Simulation summary

Q: What does r2SCAN-D4//ωB97X-D3(BJ) give for the gas-phase insertion pathway from Ta(CH₃)₃Cl₂ + SiF₂ to Ta(SiF₂CH₃)(CH₃)₂Cl₂ (remark: the same calculation in ωB97M-V missed its lab check on transition metals' reaction enthalpies)?
A: The Δ_rH(298 K) is -162.8 kJ/mol.

Task: estimate the ωB97M-V//ωB97X-D3(BJ) result for gaseous W(CO)5(NMe3)⁺ (cation of: pentacarbonyl(trimethylamine)tungsten).
Answer: lowest-energy spin multiplicity 2

Q: What does r²SCAN give for Pd on C's site in C in Fd-3m (net spin 1 μB at charge +1 and 2 μB at charge 0) (remark: the spin is unsure)?
A: The configuration-coordinate difference ΔQ between the q = +1 and q = 0 equilibrium geometries is 1.31 amu^½ Å and the largest single-atom relaxation between charge states +1 and 0 is 0.11 angstrom.

Q: What does r2SCAN+rVV10 on r2SCAN geometries give for an extra Sc atom in amorphous La2O3 (charge +3, Fermi level at mid-gap, mean over cells' lowest sites) (remark: not checked against measurements; a learned potential made the glass; the glass settled further in some cells)?
A: The solution energy relative to bulk Sc is -6.85 eV and the dissolution energy with respect to a free Sc atom is -11.04 eV.